| formula | method | Hirshfeld charge q_W in reactant 1 [e] | internuclear distance of the reacting F–H bond in the second reactant [Å] | MBO(F–H) for the reacting bond in the second reactant | Hirshfeld partial charge on the F atom of the second reactant [e] |
|---|---|---|---|---|---|
| homogeneous gas reaction in which W(CO)5 oxidatively adds HF to afford WHF(CO)5 | ωB97X-D3(BJ) | 0.13 | 0.93 | 0.97 | -0.22 |